Calculated properties

compound & space group & case & functional & remark & result \\
\hline
HgSnSe & Cmme & at 1.5 GPa & DFT (PBEsol) & - & D(E) averaged from about 0.2 eV below to about 0.2 eV above E$_F$ 0.136 states/eV per atom \\
monoclinic Ta-Cr compound Ta$_5$Cr & C2/m, monoclinic & -2% uniaxial strain along [001] & r2SCAN meta-GGA & - & D(E) averaged from about 0.2 eV below to about 0.2 eV above E$_F$ 1.156 states/eV per atom; energy relative to the unstrained structure 4.038 meV/atom; tension-positive uniaxial stress -3.735 GPa \\
orthorhombic Rh$_3$AsP & I2$_1$2$_1$2$_1$, orthorhombic & +1.6% biaxial strain in the (100) plane & DFT (PBEsol) & - & D(E) averaged from about 0.2 eV below to about 0.2 eV above E$_F$ 0.505 states/eV per atom; energy relative to the unstrained structure 7.480 meV/atom; average in-plane normal stress (+ tensile, − compressive) 5.145 GPa \\
trigonal In-Sn compound In$_7$Sn$_2$ & P$\bar{3}$1m, trigonal & +1.6% biaxial strain in the (11-20) plane, other dimensions held & DFT (PBEsol) & doubtful & D(E) averaged from about 0.2 eV below to about 0.2 eV above E$_F$ 0.456 states/eV per atom \\